Calculated properties

clean Ta(110), surface Ta atom (bonded to 10 Ta, and to O of the adsorbate; level with the adsorbate-free surface's top heavy atom; one of 2 alike) beside reacted H2O (split into OH (on Ta) and H (on Ta)), θ = 0.81 nm⁻²
functional: r²SCAN+rVV10
remark: other products may be lower
d_min(Ta–Ta): 2.79 Å
longest Ta–Ta bond length: 3.30 Å
bond length between surface Ta and adsorbate O: 2.23 Å